orthorhombic ordered Sr2.5Ca0.5Fe2O6 in No. 38, interstitial O (O_i) / r²SCAN+U / ΔV on adding one O atom: 0.4 Å3 / M_tot(host cell + one O atom) − M_tot(host cell): 0.76 Bohr magnetons / unsigned volume change induced by one extra oxygen atom: 0.4 Å3
monoclinic Nb11WB12 in No. 6, interstitial O atom (O_i) / r2SCAN / ΔV on adding one O atom: 9.7 Å3 / M_tot(host cell + one O atom) − M_tot(host cell): 0.00 Bohr magnetons